First-principles data

Formula, Symmetry, Functional, Theoretical E_gap [eV]
GaAl₅SbAs₅, #156, HSEsol, 0.9